DFT results

CoAuCu (P3m1), at 2.5 GPa by PW91 -> net magnetic moment μ 0.00 μB per atom